Computed values

HSE06 hybrid DFT predicts that a Ca_In center in bixbyite In2O3 (charge +1, spin 1, on the In site with 6 O at a mean 2.18 Å, about Ci symmetry, nucleus: In with 6 O at 2.12 to 2.32 Å, 4.81 Å from the atom with the most spin, mean of 2 alike) (remark: a lower, rearranged state exists; the isotropic part lacks core polarization) has an isotropic part of the ¹¹⁵In hyperfine interaction of -29.8 MHz and a ¹¹⁵In dipolar hyperfine coupling T (A∥ = A_iso + 2T) of 0.68 MHz.